{"formula": "β-Ga2O3(010) (clean, reconstructed surface)", "case": "recoil ejection of O from the surface, PKA: O with 3 O–Ga bonds to the surface, depth from topmost atom: 1.53 Å, direction: outward normal, cell: 1.37 nm², temperature: 0 K", "xc": "r2SCAN", "average O-Ga bond length to the surface before the kick [Å]": 1.91, "pre-kick Bader charge of the kicked O [e]": -1.28, "mean partial charge from Bader analysis on the gallium attached to it before momentum transfer [e]": 1.88}